DFT results

LDA predicts that GeSb2Se2Te2 in R3m has a calculated band gap of 0.3 eV. r2SCAN gives the (111) surface of Cs2GeI6 in Fm-3m (13.1 Å film) a calculated band gap of 0.0 eV.